DFT results

With transition-state theory on rev-vdW-DF2//r2SCAN+rVV10, we obtain for the reaction O-V(NMe2)3* + H2O → O-V(NMe2)2(OH)* + HNMe2 (co-reactant's ligand exchange; following O-H* + V(NMe2)4 → O-V(NMe2)3* + HNMe2; the grafted V is bonded to one O of the surface) on OH-terminated α-cristobalite SiO<sub>2</sub>(101), 4.9 single SiOH/nm² (1.63 nm² slab cell) (remark: r2SCAN+rVV10 missed its lab check on barriers; the products lie above the transition state; the reference surface isn't in its lowest form; the reference surface relaxed to a lower form) a log k (base 10, s⁻¹) referenced to the adsorbed state, T = 300 °C of 9.5 and a log k (base 10, s⁻¹) referenced to the adsorbed state, T = 400 °C of 9.9.
Calculations on an O atom (bonded to 1 Ga and 2 Zn; 3.28 Å from the defect) at an O vacancy holding one H (charge +1; as H on metal; the missing O was bonded to 1 In and 2 Ga; nearest metals Ga at 1.7 Å, In at 2.7 Å, Ga at 2.9 Å, Ga at 3.0 Å and Zn at 3.1 Å) in a-In–Ga–Zn–O with cation ratio In:Ga:Zn = 1:2:1 with LAK on r2SCAN geometries (remark: such values missed their lab check; a learned potential made the glass) yield a ¹⁷O C_Q of 4.77 MHz.
Calculations on the N<sub>Si</sub>-Se<sub>Si</sub> associate in c-elemental silicon (spin magnetic moments of 0 and 1 μB in charge states +1 and 0, respectively) with DD-r2SCAN (remark: depends on the cell's size) yield a (+1/0) thermodynamic transition level above the valence band edge of 1.00 eV and a donor ionization energy (+1/0) of 0.15 eV.
With r2SCAN meta-GGA, we obtain for a Si vacancy near the interface of SiO2 on 4H-SiC(1-100) (1.1 Å into the 4H-SiC from interface 2, at a site bonded to 3 C + 1 O, Fermi level at the VBM of 4H-SiC, against Si) (remark: one site in one model; the defect moves or rebonds away from this site; not checked against measurements) an E<sub>form</sub>(q = +2) of 5.44 eV, an E<sub>form</sub>(q = +1) of 6.38 eV and an E<sub>form</sub>(q = 0) of 7.81 eV.
With optB88-vdW//rev-vdW-DF2, we obtain for the elementary step SiH<sub>3</sub>Cl* → SiH<sub>3</sub>* + Cl* on the Cl-precovered (9.2 per nm²) Si-terminated TaSi<sub>2</sub>(10-12) surface (simulation cell of 1.53 nm² in the surface plane) (remark: not checked against measurements; the surface itself rearranges; the layer rearranges into a lower form than its reference; the layer rearranges into a higher form than its reference, and a lower one may exist; an adsorbed state may be short-lived; the layer has a lower arrangement that the search missed; may include a further rebuilding of the surface; the layer is metastable) a reaction energy with each species adsorbed separately of 1.56 eV.
With HSE06 hybrid DFT, we obtain for the complex formed by a F-for-C substitution and a vanadium-for-Si substitution in 4H-carborundum (4H polytype, charge +1, spin 3/2, on the hexagonal site of C and the quasi-cubic site of Si, about C1 symmetry, nucleus: Si with 4 C at 1.85 to 1.89 Å, 3.08 Å from the atom with the most spin) (remark: this charge is never the stable one; a state with opposed spins is lower; the ground state is unsure; the isotropic part lacks core polarization) a smallest-magnitude principal value of the ²⁹Si hyperfine tensor of -19.0 MHz, a ²⁹Si principal hyperfine coupling constant (intermediate in magnitude) of -19.4 MHz and a silicon-29 hyperfine interaction along the principal axis of strongest coupling of -21.3 MHz.
With r2SCAN meta-GGA, we obtain for an O atom (bonded to 1 In and 2 Ga; 3.61 Å from the defect) at interstitial H (charge -1; as a hydroxyl; nearest metals Ga at 2.3 Å, Ga at 2.5 Å, In at 2.5 Å, In at 3.2 Å and In at 3.2 Å) in amorphous In-Ga oxide (In:Ga = 1:1) (remark: such values missed their lab check; a learned potential made the glass; metals trap two of the electrons, and in HSE06 such forms are almost never as stable as charge +1; includes a lasting rearrangement of the glass) a ¹⁷O C_Q of 5.39 MHz and a η (EFG) of 0.29.
Calculations on an In atom (neighbours O at 2.08, 2.11, 2.15, 2.17 and 2.20 Å; nearest metal Zn at 3.12 Å; 2.37 Å from the defect) at an O vacancy with one H 3.1 Å away (charge 0; as H on metal; the missing O was bonded to 1 In, 1 Ga and 2 Zn; the metals nearest to the vacant site are Zn at 1.9 Å, In at 2.2 Å, In at 2.4 Å, Ga at 2.7 Å and Ga at 3.4 Å) in a-In–Ga–Zn–O with cation ratio In:Ga:Zn = 4:2:3 with HSE06 on r2SCAN geometries (remark: a learned potential made the glass; it may ionize in a larger cell; this form is never the stable one in HSE06) yield a s contribution to the local spin moment in the PAW sphere of 0.006 electrons, an atomic p spin population (PAW sphere) of 0.001 electrons and a d-projected spin population within the atomic PAW sphere of 0.001 electrons.